Computed values

[DFT (r2SCAN)] Er2Sn2O7 (Fd-3m): minimum Sn–O interatomic distance = 2.05 Å, minimum Er–O interatomic distance = 2.24 Å
[DFT (r2SCAN)] Zr5K4O12 (P-3m1, trigonal): minimum Zr–O interatomic distance = 1.97 Å, minimum K–O interatomic distance = 2.67 Å
[DFT (r2SCAN)] PbFCl-type CaHCl (P4/nmm): minimum Ca–H interatomic distance = 2.32 Å, minimum Ca–Cl interatomic distance = 2.90 Å
[DFT (r2SCAN)] KPr(SO4)2 (P-1): minimum S–O interatomic distance = 1.47 Å, minimum Pr–O interatomic distance = 2.45 Å, minimum K–O interatomic distance = 2.69 Å
[r2SCAN+U] MnLi2F6 (P-3m1, trigonal): minimum Mn–F interatomic distance = 1.81 Å, minimum Li–F interatomic distance = 1.97 Å
[DFT (r2SCAN)] TiGeO4 (P21/c): minimum Ge–O interatomic distance = 1.87 Å, minimum Ti–O interatomic distance = 1.94 Å
[DFT (r2SCAN)] BiCa4PO (I4mm, tetragonal): minimum Ca–O interatomic distance = 2.29 Å, minimum Ca–P interatomic distance = 2.89 Å, minimum Ca–Bi interatomic distance = 3.20 Å
[DFT (r2SCAN)] Rb2KHgF6 (P-1): minimum Hg–F interatomic distance = 2.08 Å, minimum K–F interatomic distance = 2.55 Å, minimum Rb–F interatomic distance = 2.87 Å
[r2SCAN+rVV10] Ge2S3 (Pnma, orthorhombic): minimum Ge–S interatomic distance = 2.37 Å
[DFT (r2SCAN)] In2F3 (C2/m): minimum In–F interatomic distance = 2.17 Å
[DFT (r2SCAN)] monoclinic NbAlO4: minimum Nb–O interatomic distance = 1.78 Å, minimum Al–O interatomic distance = 1.84 Å
[DFT (r2SCAN)] Cu2GeO3 (Cc, monoclinic): minimum Ge–O interatomic distance = 1.74 Å, minimum Cu–O interatomic distance = 1.86 Å
[r2SCAN+rVV10] LaTe2 (Pma2): closest Te–Te contact distance = 3.05 Å, minimum La–Te interatomic distance = 3.27 Å
[DFT (r2SCAN)] Au2AgO4 (I4_1/a, tetragonal): minimum Au–O interatomic distance = 2.00 Å, minimum Ag–O interatomic distance = 2.22 Å
[r2SCAN+rVV10] ZnS2O6F2 (P-3): minimum S–O interatomic distance = 1.45 Å, minimum S–F interatomic distance = 1.56 Å, minimum Zn–O interatomic distance = 2.07 Å
[r2SCAN+U] Ta2MnMg2O8 (C2/c, monoclinic): minimum Ta–O interatomic distance = 1.82 Å, minimum Mg–O interatomic distance = 1.98 Å, minimum Mn–O interatomic distance = 2.13 Å
[DFT (r2SCAN)] TiZrAs (I4/mmm, tetragonal): closest Ti–Ti contact distance = 2.67 Å, minimum Ti–As interatomic distance = 2.69 Å, minimum Zr–As interatomic distance = 2.77 Å
[r2SCAN+rVV10] Ba4SiP4 (P-43n): minimum Si–P interatomic distance = 2.29 Å, minimum Ba–P interatomic distance = 3.28 Å, minimum Ba–Si interatomic distance = 3.29 Å
[r2SCAN+rVV10] Zn3TeSe2 (Cc, monoclinic): minimum Zn–Se interatomic distance = 2.44 Å, minimum Zn–Te interatomic distance = 2.60 Å
[r2SCAN+U] SrNi2O4 (P21/m): minimum Ni–O interatomic distance = 1.86 Å, minimum Sr–O interatomic distance = 2.41 Å
[DFT (r2SCAN)] MgV3O9 (C2/c): minimum V–O interatomic distance = 1.63 Å, minimum Mg–O interatomic distance = 2.05 Å
[DFT (r2SCAN)] NbZrP (Pnma, orthorhombic): minimum Nb–P interatomic distance = 2.55 Å, minimum Zr–P interatomic distance = 2.72 Å
[r2SCAN+U] CoMgF6 (R-3, rhombohedral): minimum Co–F interatomic distance = 1.78 Å, minimum Mg–F interatomic distance = 1.99 Å
[DFT (r2SCAN)] SrZr4As6O24 (R-3, rhombohedral): minimum As–O interatomic distance = 1.67 Å, minimum Zr–O interatomic distance = 2.02 Å, minimum Sr–O interatomic distance = 2.60 Å